First-principles data

When the reaction SiMe2(nOct)(NMe2) → C12H28NSi* + H* (by C-H scission; SiMe2(nOct)(NMe2) = (dimethylamino)dimethyl(octyl)silane) on bare Ru(0001) (1.57 nm² cell) is calculated with r2SCAN+rVV10 (remark: crowded by its periodic images), the C-H distance at the transition state (a bond that the reaction breaks) is 1.45 Å, the lower bound on the transition state's imaginary frequency is 884 cm-1 and the zero-point correction to the transition-state energy (relative to the separated reactants) is -0.25 eV.

We ran r2SCAN+rVV10 on the reaction Mg(C5H5)2(g) + H* → MgC5H5* + C5H6(g) (exchange with a surface group; the molecule's C atom bonds to the surface group's H atom, and the rest of the molecule stays on the surface) at a surface P atom on H-covered GaP(001)-2×2 (one H on each dimer, 1.18 nm² cell) and found that its C-H distance at the transition state (a bond that the reaction forms) is 1.39 Å, its Mg-C distance at the transition state (a bond that the reaction breaks, shortest of 5) is 2.34 Å, its Mg-C distance at the transition state (a bond that the reaction breaks, longest of 5) is 2.88 Å, its P-H distance at the transition state (a bond that the reaction breaks) is 1.80 Å and its lower bound on the transition state's imaginary frequency is 893 cm-1.

When the reaction Ru(tmm)(CO)3 → C7H5O3Ru* + H* (by C-H scission; Ru(tmm)(CO)3 = tricarbonyl(trimethylenemethane)ruthenium) on bare Pt(111) (1.07 nm² cell) is calculated with r2SCAN+rVV10 (remark: its electronic state is in doubt), the C-H distance at the transition state (a bond that the reaction breaks) is 1.53 Å and the lower bound on the transition state's imaginary frequency is 747 cm-1.

When the reaction CH3* + H* → CH4(g) (recombinative desorption) at the two atoms of one dimer (Si-CH3 and Ge-H) on otherwise clean Si(001)-2×1 (2.36 nm² cell) is calculated with r2SCAN+rVV10 (remark: other bonds change too; the surface rearranged as it relaxed), the C-H distance at the transition state (a bond that the reaction forms) is 1.46 Å, the Si-C distance at the transition state (a bond that the reaction breaks) is 2.09 Å, the Ge-H distance at the transition state (a bond that the reaction breaks) is 2.01 Å and the lower bound on the transition state's imaginary frequency is 1182 cm-1.

We ran r2SCAN+rVV10 on the reaction Hf(OtBu)4 → C16H35HfO4* + H* (by C-H scission; Hf(OtBu)4 = tetrakis(tert-butoxo)hafnium) on bare copper(111) (simulation cell cross-section 1.48 nm²) and found that its C-H distance at the transition state (a bond that the reaction breaks) is 1.75 Å and its lower bound on the transition state's imaginary frequency is 904 cm-1.

We ran r2SCAN+rVV10 on the reaction BuNH2 → C4H10N* + H* (by C-H scission; BuNH2 = butylamine) on bare tungsten(110) (simulation cell cross-section 1.13 nm²) and found that its C-H distance at the transition state (a bond that the reaction breaks) is 1.48 Å, its lower bound on the transition state's imaginary frequency is 1045 cm-1 and its zero-point correction to the transition-state energy (relative to the separated reactants) is -0.14 eV.

When the reaction BuSH → C4H9S* + H* (by C-H scission; BuSH = butanethiol) on bare rhodium(111) (simulation cell cross-section 0.99 nm²) is calculated with r2SCAN+rVV10 (remark: r2SCAN+rVV10's magnetism here may be an artefact), the C-H distance at the transition state (a bond that the reaction breaks) is 1.55 Å and the lower bound on the transition state's imaginary frequency is 900 cm-1.

When the reaction aniline → C6H6N* + H* (by C-H scission) on bare NiSi(010) surface, indexed in Pnma with b as the shortest axis (simulation cell cross-section 1.13 nm²) is calculated with r2SCAN+rVV10 (remark: the slab has a lower form), the C-H distance at the transition state (a bond that the reaction breaks) is 1.33 Å and the lower bound on the transition state's imaginary frequency is 795 cm-1.

We ran r2SCAN+rVV10 on the reaction Hf(NEtMe)4 → C12H31HfN4* + H* (by C-H scission; Hf(NEtMe)4 = tetrakis(ethylmethylamido)hafnium) on bare molybdenum(110) (simulation cell cross-section 1.12 nm²) (remark: crowded by its periodic images) and found that its C-H distance at the transition state (a bond that the reaction breaks) is 1.54 Å, its lower bound on the transition state's imaginary frequency is 1063 cm-1 and its zero-point correction to the transition-state energy (relative to the separated reactants) is -0.19 eV.

When the reaction Mo(C6H6)2 → C12H11Mo* + H* (by C-H scission, on the surface's metal atoms) on clean TiN(100) (simulation cell cross-section 1.16 nm²) is calculated with r2SCAN+rVV10, the C-H distance at the transition state (a bond that the reaction breaks) is 1.66 Å, the lower bound on the transition state's imaginary frequency is 530 cm-1 and the zero-point correction to the transition-state energy (relative to the separated reactants) is -0.16 eV.

When the reaction Zn(CH3)2(g) + H* → ZnCH3* + CH4(g) (exchange with a surface group; the molecule's C atom bonds to the surface group's H atom, and the rest of the molecule stays on the surface) at a surface P atom on H-covered InP(001)-2×2 (one H on each dimer, 1.39 nm² cell) is calculated with r2SCAN+rVV10, the C-H distance at the transition state (a bond that the reaction forms) is 1.52 Å, the Zn-C distance at the transition state (a bond that the reaction breaks) is 2.10 Å, the P-H distance at the transition state (a bond that the reaction breaks) is 1.72 Å and the lower bound on the transition state's imaginary frequency is 1133 cm-1.

When the reaction SiH2CH3* + H* → SiH2* + CH4(g) (elimination from an adsorbed fragment; the group's CH3 leaves with the other site's H) at two neighbouring atoms of a step's edge (Si-SiH2CH3 and Si-H) on otherwise hydrogen-covered silicon (001)-(2×1) surface with SB steps in the nonrebonded configuration (periodic surface cell, 4.73 nm²) is calculated with r2SCAN+rVV10, the C-H distance at the transition state (a bond that the reaction forms) is 1.26 Å, the Si-C distance at the transition state (a bond that the reaction breaks) is 2.11 Å, the Si-H distance at the transition state (a bond that the reaction breaks) is 2.15 Å and the lower bound on the transition state's imaginary frequency is 625 cm-1.

We ran r2SCAN+rVV10 on the reaction In(CH3)3(g) + H* → In(CH3)2* + CH4(g) (exchange with a surface group; the molecule's C atom bonds to the surface group's H atom, and the rest of the molecule stays on the surface) at a surface N adatom on H-covered InN(0001) with a 2×2 N-adatom reconstruction (periodic surface cell, 1.30 nm²) and found that its C-H distance at the transition state (a bond that the reaction forms) is 1.44 Å, its In-C distance at the transition state (a bond that the reaction breaks) is 2.48 Å, its N-H distance at the transition state (a bond that the reaction breaks) is 1.33 Å and its lower bound on the transition state's imaginary frequency is 1469 cm-1.

When the reaction CH3* + H* → CH4(g) (recombinative desorption) at two bonded surface atoms (Ga-CH3 and N-H) on otherwise clean (112̄0)-oriented GaN surface (periodic surface cell, 1.14 nm²) is calculated with r2SCAN+rVV10, the C-H distance at the transition state (a bond that the reaction forms) is 1.44 Å, the Ga-C distance at the transition state (a bond that the reaction breaks) is 2.15 Å, the N-H distance at the transition state (a bond that the reaction breaks) is 1.37 Å and the lower bound on the transition state's imaginary frequency is 1586 cm-1.

We ran r2SCAN+rVV10 on the reaction Hacac → C5H7O2* + H* (by C-H scission; Hacac = acetylacetone (enol)) on bare cobalt(0001) (simulation cell cross-section 0.84 nm²) and found that its C-H distance at the transition state (a bond that the reaction breaks) is 1.49 Å, its lower bound on the transition state's imaginary frequency is 882 cm-1 and its zero-point correction to the transition-state energy (relative to the separated reactants) is -0.17 eV.

We ran r2SCAN+rVV10 on the reaction Ru(dmpd)2 → C14H21Ru* + H* (by C-H scission; Ru(dmpd)2 = bis(2,4-dimethylpentadienyl)ruthenium) on clean TiSi₂(001) with the C54 structure (simulation cell cross-section 1.57 nm²) (remark: other bonds change too; the slab has a lower form) and found that its C-H distance at the transition state (a bond that the reaction breaks) is 1.60 Å, its lower bound on the transition state's imaginary frequency is 1044 cm-1 and its zero-point correction to the transition-state energy (relative to the separated reactants) is -0.27 eV.

When the reaction BuSH → C4H9S* + H* (by C-H scission; BuSH = butanethiol) on clean TiC(100) (simulation cell cross-section 1.21 nm²) is calculated with r2SCAN+rVV10, the C-H distance at the transition state (a bond that the reaction breaks) is 1.57 Å and the lower bound on the transition state's imaginary frequency is 865 cm-1.

We ran r2SCAN+rVV10 on the reaction CH3(g) + H* → CH4(g) (abstraction by a radical) at a surface C atom on 4H-SiC(0001̄) covered with H (periodic surface cell, 0.98 nm²) and found that its C-H distance at the transition state (a bond that the reaction forms) is 1.42 Å, its C-H distance at the transition state (a bond that the reaction breaks) is 1.28 Å and its lower bound on the transition state's imaginary frequency is 1317 cm-1.

We ran r2SCAN+rVV10 on the reaction CH3* + H* → CH4(g) (recombinative desorption) at two bonded surface atoms (Ga-CH3 and As-H) on otherwise clean (110)-oriented In₀.₅Ga₀.₅As surface (periodic surface cell, 1.46 nm²) (remark: one random arrangement of the alloy) and found that its C-H distance at the transition state (a bond that the reaction forms) is 1.60 Å, its Ga-C distance at the transition state (a bond that the reaction breaks) is 2.13 Å, its As-H distance at the transition state (a bond that the reaction breaks) is 1.81 Å and its lower bound on the transition state's imaginary frequency is 1108 cm-1.